Calculated properties

Crystal & Space group & Case & Theory & Result & experiment \\
\hline
C38-type MnAlGe & - & - & DFT (PBEsol) & DOS near E$_{F}$ (about ±0.4 eV) 0.564 states/eV per atom; spin polarization ratio near the Fermi energy -38.66 %; largest local spin magnetic moment μ$_{spin}$ 1.809 μ_B & ordered moment = 1.7 μB (Cu2Sb type, for Mn, M(I) site) \\
A15 V3Ge & Pm-3n & Mn substituting for V, 1 in 24 & DFT (PBEsol) & DOS near E$_{F}$ (about ±0.4 eV) 1.202 states/eV per atom & - \\
Fe3Pt4Cu & P4/mmm & - & HSE06 hybrid DFT & DOS near E$_{F}$ (about ±0.4 eV) 0.427 states/eV per atom; spin polarization ratio near the Fermi energy -47.81 %; largest local spin magnetic moment μ$_{spin}$ 3.546 μ_B & - \\
TcF2Cl2 & Cmmm & neutral Tc vacancy, 30-atom cell & r2SCAN+rVV10 & DOS near E$_{F}$ (about ±0.4 eV) 0.663 states/eV per atom & - \\